When Mg diffusion along the coincidence interface of Cu(001) with TiN(001) (matched at 13:9 surface cells, rotated by 33.7°, TiN strained by 1.5% and 1.5%) is calculated with PBEsol (remark: the same calculation in r2SCAN missed its lab check; an idealized interface), the energy of the substitutional Mg above the most stable state of Mg there is 0.00 eV, the energy of the pair of substitutional Mg and a vacancy on Cu sites above the most stable state of Mg there is 0.24 eV and the energy of the Mg interstitial or interstitialcy above the most stable state of Mg there is 0.30 eV.
We ran RPBE on Mg diffusion along the (11-22)[1-100] symmetric tilt grain boundary in hcp Ru (remark: the same calculation in r2SCAN missed its lab check) and found that its energy of the substitutional Mg above the most stable state of Mg there is 0.00 eV and its energy of the pair of substitutional Mg and a vacancy on Ru sites above the most stable state of Mg there is 1.78 eV.